Computed values

Formula & Space group & System & Theory & Elastic Debye temperature [K] \\
\hline
VPdIr₄ & C2/m & - & MACE-MPA-0 (machine-learned potential) & 401.4 \\
Si₂SnGe & P4̄m2 & periodic 3/3 multilayer & PBEsol & 363.0 \\